formula; symmetry; case; theory; result
PtIn₂; Fm3̄m; point defect Cd_In, 1/16 substitution; r²SCAN; "a-axis lattice constant 6.402 Å; average distance from the dopant site to its 4 nearest neighbors 2.808 Å; lattice volume change on a per-atom basis -0.067 %"
SnGe₂Si₇; Imm2; neutral point defect V_Ge (next to 2 Si and 2 Sn), 50-atom supercell, referenced to the pure elements; PET-OMAD-S (machine-learned potential); energy of formation 1.51 eV